zinc-blende gallium phosphide, Ga-site Hf (Hf_Ga), in the q = +1 charge state; hybrid DFT (HSE06) (remark: from a small supercell, whose images affect the defect strongly); d(Hf–P) for the 4 closest P atoms: 2.49 Å; force constant k of the Hf–P stretch (4 nearest P atoms): 9.8 eV/Å²